Sn2HfO4 (No. 135) was studied in r²SCAN+D3(BJ)-ATM, where its lowest zone-center optical phonon frequency (negative if imaginary) equals 49.61 cm^-1, its orientationally averaged electronic relative permittivity εr,∞ equals 4.992 and its static refractive index n(0) averaged over directions equals 2.234.
Sn2Cu5S7 (No. 5) ((100) in-plane biaxial strain of +2.4%) was studied in CHGNet 0.3.0 (machine-learned potential), where its energy difference ΔE with respect to the unstrained lattice equals 2.508 meV atom⁻¹ and its average in-plane stress (tensile positive) equals 0.877 GPa.
TbMnSb2 (No. 129) (+2.4% biaxial strain in (001), no Poisson relaxation) was studied in HSE06, where its calculated energy gap equals 0.00 eV.
Within HSE06, Cr7Sn (No. 200) is found to have an atomic volume of 12.4 Å³/atom.
Within WC+SOC, CaLi (Pm-3m) is found to have a density of states within about 0.2 eV of the Fermi energy of 0.928 states/eV per atom and a mean Fermi velocity ⟨vF⟩ of 5.418 10⁵ m/s.
Within rev-vdW-DF2, O (No. 12) (at 4.5 GPa) is found to have a calculated Eg^dir of 0.898 eV.
ordered Mg0.4Zn0.6S0.4Se0.6 (No. 44) was studied in PBEsol, where its arithmetic mean of the Voigt and Reuss shear moduli equals 22.79 GPa, its Hill Young's modulus EH equals 60.88 GPa, its Poisson's ratio (Hill) equals 0.336, its longitudinal sound velocity vl (polycrystalline) equals 4.774 km s⁻¹ and its shear sound speed (polycrystalline) equals 2.374 km s⁻¹.
YbSbO4 (No. 141) was studied in r2SCAN, where its conduction-band effective mass equals 0.38 m0.
Ti4P5 (No. 87) was studied in r2SCAN, where its formation enthalpy equals -1.02 eV per atom.
Within r2SCAN, In3Al2BAs6 (No. 156) is found to have a formation enthalpy of -0.24 eV per atom.
MnCo4Ni4 (No. 139) was studied in r2SCAN, where its incompressibility equals 199 GPa.
BaLaPt (No. 129) was studied in HSE06 (remark: doubtful: it includes the strain energy of another functional's geometry), where its formation enthalpy equals -0.78 eV per atom.
Within PBEsol, MnPt2Sb (No. 225) (remark: doubtful: the cell is unstable against strain in DFT) is found to have an elastic tensor component C11 of 139.0 GPa, an elastic tensor component C12 of 168.1 GPa and an elastic tensor component C44 of 36.10 GPa.
ThCr2Si2-type BaCu2S2 ([001], [100] shear strain component = +3.6%) was studied in PBEsol, where its energy difference ΔE with respect to the unstrained lattice equals 2.327 meV atom⁻¹ and its shearing stress (τ) equals 1.134 GPa.
Within Stillinger-Weber (force field), Hg2Zn5S5Se2 (No. 160) is found to have an atomic volume of 22.1 Å³/atom.
CrPt5 (No. 123) (+1% biaxial strain in (001), no Poisson relaxation) was studied in vdW-DF2 (remark: doubtful), where its net magnetic moment μ equals 0.40 Bohr magnetons per atom.